DFT results

Compound, Symmetry, Theory, Result
NaBaPt2Pb4, #38, r2SCAN meta-GGA, imaginary dielectric function ε_2 (interband only) at 3 eV 14; imaginary dielectric function ε_2 (interband only) at 5 eV 6.3
Cs2CuAmCl6, #225, r2SCAN+rVV10, imaginary dielectric function ε_2 (interband only) at 0.5 eV 6.0; imaginary dielectric function ε_2 (interband only) at 0.75 eV 2.6; imaginary dielectric function ε_2 (interband only) at 1 eV 0.25; imaginary dielectric function ε_2 (interband only) at 1.25 eV 0.16; imaginary dielectric function ε_2 (interband only) at 1.5 eV 0.11; imaginary dielectric function ε_2 (interband only) at 2 eV 0.00